{"compound": "V_O with 2 added H near the a-SiO2/a-InGaZnO4 interface", "system": "z = 2.2 Å into amorphous InGaZnO4, with z = 0 at interface 2", "method": "HISS", "remark": "one site in one model; the passivant doesn't stay bonded at the defect; includes a wider rearrangement of the stack; an unsure charge correction; not checked against measurements", "total binding energy with respect to 2 isolated H atoms (positive = stable), Fermi level at the a-InGaZnO4 conduction band edge [eV]": 4.69}
{"compound": "O vacancy with added 2 H near the interface of SiO2 on Si(001) (model 3)", "system": "Si side of interface 1, d = 0.3 Å", "method": "r²SCAN", "remark": "one site in one model; not checked against measurements", "energy required to remove 2 H as free atoms, with the charge staying at 0 [eV]": 5.10, "energy released on binding 2 free H atoms, EF = E_VBM of Si [eV]": 5.10, "Eb relative to 2 isolated H atoms (Eb > 0 if bound), EF at midgap of Si [eV]": 5.10, "binding energy of 2 H atoms with respect to free atoms, positive for bound, Fermi level at the Si conduction-band edge [eV]": 5.10}